Within r2SCAN, interstitial H in non-crystalline In-Ti oxide of metal ratio In:Ti = 5:1 (Fermi level at the conduction band minimum, against ½H2) (remark: a learned potential made the glass; not checked against measurements; single trapped electrons weren't searched, and may be lower in hybrids) is found to have a standard deviation over samples of the formation energy at the most stable site (charge +1) of 0.18 eV and a standard deviation over samples of the formation energy at the most stable site (charge -1, counting only the hydride at -1) of 0.11 eV.
interstitial H in amorphous In2O3 (in cells of 150 atoms) (Fermi level at the conduction band minimum, against ½H2) was studied in r2SCAN (remark: a learned potential made the glass; not checked against measurements), where its standard deviation over samples of the formation energy at the most stable site (charge +1) equals 0.10 eV and its standard deviation over samples of the formation energy at the most stable site (charge -1, counting only the hydride at -1) equals 0.22 eV.
Within r2SCAN, H_i in a-In-Hf-Zn-O (In:Hf:Zn = 3:1:2) (Fermi level at the conduction band minimum, against ½H2) (remark: a learned potential made the glass; not checked against measurements) is found to have a standard deviation over samples of the formation energy at the most stable site (charge +1) of 0.19 eV and a standard deviation over samples of the formation energy at the most stable site (charge -1, counting only the hydride at -1) of 0.19 eV.